{"compound": "tantalum sulfide (TaS2)", "system": "two-dimensional structure", "method": "PBE", "density of electronic states g(E) within roughly 0.4 eV on either side of the Fermi level [states/eV per atom]": 0.460}
{"compound": "Lu", "space_group": "P63/mmc", "system": "(0001) surface, 5.5 Å film", "method": "WC", "density of electronic states g(E) within roughly 0.2 eV on either side of the Fermi level [states/eV per atom]": 2.700}
{"compound": "2H-WSSe", "space_group": "P63mc", "system": "sheet, 1 layer", "method": "rev-vdW-DF2", "remark": "doubtful", "VBM depth below vacuum [eV]": 5.28}
{"compound": "cubic Mg-Cu compound MgCu2", "space_group": "Fd-3m", "system": "neutral Cu on the Mg site, 24 atoms per supercell", "method": "AM05", "density of electronic states g(E) within roughly 0.4 eV on either side of the Fermi level [states/eV per atom]": 0.360}
{"compound": "hexagonal MoSeTe", "space_group": "P63mc", "system": "two-dimensional structure, 1 layer thick", "method": "HSEsol", "remark": "doubtful", "conduction band minimum below the vacuum level [eV]": 4.11}
{"compound": "orthorhombic tantalum niobium phosphide (TaNbP2)", "space_group": "Imm2", "system": "(100) facet, thickness t = 8.3 Å", "method": "PBE", "remark": "doubtful", "density of electronic states g(E) within roughly 0.2 eV on either side of the Fermi level [states/eV per atom]": 0.504}
{"compound": "NaLiNb2O6", "space_group": "R3", "method": "PW91", "volume [Å³/atom]": 11.8}
{"compound": "cubic indium antimonide (InSb7)", "space_group": "Im-3m", "method": "PET-OMAD-S (machine-learned potential)", "Voigt–Reuss–Hill shear modulus [GPa]": 14.68, "Young's modulus E in the Hill approximation [GPa]": 40.91, "highest zone-center phonon frequency of the computed cell [cm⁻¹]": 102.9, "Hill-averaged Poisson ratio": 0.393, "longitudinal acoustic velocity (polycrystalline average) [km s⁻¹]": 3.284, "transverse acoustic velocity vT in polycrystalline form [km s⁻¹]": 1.377}
{"compound": "rhombohedral In5N2As3", "space_group": "R3m", "system": "(11-20) facet, thickness t = 4.0 Å", "method": "r²SCAN", "VBM depth below vacuum [eV]": 5.46}
{"compound": "trigonal magnesium tin bromide (MgSn2Br6)", "space_group": "P-31m", "method": "PET-OMAD-S (machine-learned potential)", "Voigt–Reuss–Hill shear modulus [GPa]": 11.01, "Young's modulus E in the Hill approximation [GPa]": 29.65, "elastic constant C11 [GPa]": 43.09, "elastic constant C12 [GPa]": 24.83, "elastic constant C13 [GPa]": 27.78, "elastic constant C33 [GPa]": 42.76}
{"compound": "manganese phosphide (MnP)", "system": "(100)-oriented slab, thickness ≈ 8 Å", "method": "LDA (VWN)", "magnetic moment per atom [μ_B/atom]": 0.93}
{"compound": "tetragonal strontium cobalt arsenide (SrCo2As2)", "space_group": "I4/mmm", "system": "Cu-on-Co substitution, 1/10 substitution", "method": "PBE", "ΔE_sub [eV]": 0.61}
{"compound": "orthorhombic vanadium niobium sulfide (VNbS4)", "space_group": "Cmmm", "system": "(010) facet, thickness t = 4.1 Å", "method": "vdW-DF-cx", "remark": "doubtful: it includes the strain energy of another functional's geometry", "surface formation energy [J/m²]": 0.90}
{"compound": "hexagonal tantalum tungsten nitride (TaWN2)", "space_group": "P-6m2", "method": "PBEsol", "density of electronic states g(E) within roughly 0.4 eV on either side of the Fermi level [states/eV per atom]": 0.387}
{"compound": "orthorhombic InGa3Sb2As2", "space_group": "Amm2", "method": "PBE+D3(BJ)", "enthalpy of formation [eV atom⁻¹]": -0.15}
{"compound": "In2Al2BAs5", "space_group": "Cm", "system": "(010) surface, 7.9 Å film", "method": "PBEsol", "conduction band minimum below the vacuum level [eV]": 4.33}